Task: estimate the MACE-MPA-0 (machine-learned potential) result for Al$_{4}$BaO$_{7}$ (C2/c).
Answer: formation enthalpy -3.2 eV per atom

Q: What does r²SCAN give for MnCu$_{2}$GeS$_{4}$ (I-42m)?
A: The atomic volume is 19 Å³/atom.